Computed values

An O atom (bonded to 2 In and 2 Zn at 1.94 to 2.16 Å) in a-InGaZnO (In:Ga:Zn = 3:1:2) (sample 5, generated by quenching, no defect introduced) was studied in DFT (r2SCAN) (remark: such values missed their lab check; a learned potential made the glass), where its quadrupole coupling C_Q of ¹⁷O equals -1.80 MHz and its field-gradient asymmetry η equals 0.35.

An O atom (bonded to 1 In and 2 Ga; 3.03 Å from the defect) at an O vacancy holding one H (charge +1; as H on metal; the missing O was bonded to 3 In and 1 Ga; nearest metals In at 1.9 Å, In at 2.5 Å, In at 2.6 Å, Ga at 2.7 Å and Zn at 3.0 Å) in amorphous In-Ga-Zn oxide (In:Ga:Zn = 1:2:1) was studied in LAK on r²SCAN geometries (remark: such values missed their lab check; a learned potential made the glass; includes a lasting rearrangement of the glass), where its quadrupole coupling C_Q of ¹⁷O equals 5.07 MHz.

Within DFT (r2SCAN), an O atom (bonded to 3 In and 1 Ga; 3.98 Å from the defect) at interstitial H (charge +1; as a hydroxyl; nearest metals In at 2.7 Å, In at 2.8 Å, In at 2.9 Å, In at 3.0 Å and In at 3.1 Å) in a-InGaZnO (In:Ga:Zn = 4:1:1) (remark: such values missed their lab check; a learned potential made the glass; includes a lasting rearrangement of the glass) is found to have a quadrupole coupling C_Q of ¹⁷O of -1.68 MHz and a field-gradient asymmetry η of 0.81.

Within DFT (r2SCAN), an O atom (bonded to 1 In and 2 Ga at 1.84 to 2.05 Å) in amorphous In-Ga-Zn oxide (In:Ga:Zn = 1:1:2) (defect-free, quenched sample 1) (remark: such values missed their lab check; a learned potential made the glass) is found to have a quadrupole coupling C_Q of ¹⁷O of 5.83 MHz and a field-gradient asymmetry η of 0.23.

An O atom (bonded to 1 In, 1 Ga and 2 Zn; 3.37 Å from the defect) at an O vacancy (charge +2; the missing O was bonded to 1 Ga and 3 Zn; nearest metals Zn at 2.1 Å, Ga at 2.3 Å, Zn at 2.5 Å, Zn at 2.6 Å and Zn at 3.1 Å) in a-InGaZnO (In:Ga:Zn = 1:3:6) was studied in DFT (r2SCAN) (remark: such values missed their lab check; a learned potential made the glass; includes a lasting rearrangement of the glass), where its quadrupole coupling C_Q of ¹⁷O equals -2.87 MHz and its field-gradient asymmetry η equals 0.22.

Within HSE06 on r²SCAN geometries, an O atom (bonded to 1 Ga and 2 Zn; 2.94 Å from the defect) at an O vacancy (charge 0; the missing O was bonded to 2 Ga and 1 Zn; nearest metals Ga at 1.4 Å, Ga at 1.6 Å, Zn at 1.7 Å, Ga at 3.1 Å and Ga at 3.5 Å) in a-InGaZnO (In:Ga:Zn = 1:1:4) (remark: such values missed their lab check; a learned potential made the glass; the sign means little, as η is near 1) is found to have a quadrupole coupling C_Q of ¹⁷O of -4.01 MHz.

An O atom (bonded to 3 In; 3.46 Å from the defect) at an O vacancy (charge +2; the missing O was bonded to 3 In; nearest metals In at 2.3 Å, In at 2.4 Å, In at 2.5 Å, In at 2.8 Å and Ga at 3.7 Å) in amorphous In-Ga oxide (In:Ga = 3:1) was studied in HSE06 on r²SCAN geometries (remark: such values missed their lab check; a learned potential made the glass), where its quadrupole coupling C_Q of ¹⁷O equals 5.03 MHz.

An O atom (bonded to 1 In, 1 Ga and 1 Zn; to 2 In, 1 Ga and 1 Zn without the defect; 2.04 Å from the defect) at an O vacancy (charge +2; the missing O was bonded to 3 In and 1 Ga; nearest metals Ga at 2.1 Å, In at 2.3 Å, In at 2.4 Å, In at 2.8 Å and Zn at 2.9 Å) in amorphous In-Ga-Zn oxide (In:Ga:Zn = 3:2:1) was studied in DFT (r2SCAN) (remark: such values missed their lab check; a learned potential made the glass; includes a lasting rearrangement of the glass), where its quadrupole coupling C_Q of ¹⁷O equals 4.87 MHz and its field-gradient asymmetry η equals 0.54.